Formula; Symmetry; Theory; Calculated band gap [eV]
SnCa3Si2O9; P21/c, #14; r2SCAN; 4.39